First-principles data

r2SCAN+rVV10 run on Sc3Cd3CN (P3m1) finished: lowest zone-center optical phonon frequency = 47 cm^-1, maximum zone-center phonon frequency without the nonanalytic correction = 604 cm^-1